trigonal Ti3C (P-3m1) was studied in DFT-PBEsol, where its modulus of elasticity in shear equals 58 GPa and its Young modulus equals 153 GPa. Within DFT-r2SCAN, RuPdAlSi (P4/mmm) is found to have a modulus of elasticity in shear of 59 GPa and a Young modulus of 158 GPa. Within DFT-r2SCAN, tetragonal Sc5Ir4Si10 (P4/mbm) is found to have a modulus of elasticity in shear of 65 GPa and a Young modulus of 170 GPa. rhombohedral Ti4Ta2Sn3C4 (R3m) was studied in DFT-r2SCAN, where its modulus of elasticity in shear equals 106 GPa and its Young modulus equals 260 GPa.